Simulation summary

With r²SCAN, we obtain for non-crystalline Si₀.₅₇B₀.₄₃O₁.₀₀₇N₀.₅₁₉ (remark: a learned potential made the glass) a low-frequency dielectric constant of 4.88.
Calculations on non-crystalline In₁₂Ge₃₀S₅₈ with r²SCAN with HSE06's shift (remark: a learned potential made the glass) yield a n (λ = 1550 nm) of 2.577.
With r²SCAN, we obtain for amorphous Hf59Al24Sc17 oxide (remark: a learned potential made the glass) a low-frequency dielectric constant of 16.6.
With r²SCAN+rVV10, we obtain for non-crystalline Sb₅₆Te₃₃S₁₁ (remark: a learned potential made the glass) a density (d) of 5.727 g/cm³, an elastic modulus of 23.5 GPa, a mean coordination number of 2.72, an average bond length d_avg of 2.837 Å and a formation energy E_f of 0.00329 eV per atom.
With r²SCAN+rVV10, we obtain for amorphous Ge30In29Sn29Zn12 oxide (remark: a learned potential made the glass) a density (d) of 5.888 g/cm³, an elastic modulus of 101 GPa, a ⟨CN_cation⟩ of 5.23, an average bond length d_avg of 2.019 Å and a formation energy E_f of -1.74 eV per atom.
Calculations on non-crystalline Hf₀.₆₉Si₀.₂₅Al₀.₀₆O₁.₃₈₄N₀.₃₉ with r²SCAN+rVV10 (remark: a learned potential made the glass) yield a density (d) of 7.757 g/cm³, an elastic modulus of 144 GPa, a ⟨CN_cation⟩ of 5.53, an average bond length d_avg of 2.030 Å and a formation energy E_f of -3.02 eV per atom.
Calculations on non-crystalline 41.9SnO₂·16.3In₂O₃·20.9ZnO·20.9ZrO₂ with r²SCAN+rVV10 (remark: a learned potential made the glass) yield a density (d) of 6.315 g/cm³, an elastic modulus of 126 GPa, a ⟨CN_cation⟩ of 5.65, an average bond length d_avg of 2.103 Å and a formation energy E_f of -2.11 eV per atom.
Calculations on non-crystalline 36.4In₂O₃·44.3ZnO·6.4Ga₂O₃·12.9SnO₂ with r²SCAN+rVV10 (remark: a learned potential made the glass) yield a density (d) of 6.423 g/cm³, an elastic modulus of 114 GPa, a ⟨CN_cation⟩ of 5.13, an average bond length d_avg of 2.087 Å and a formation energy E_f of -1.74 eV per atom.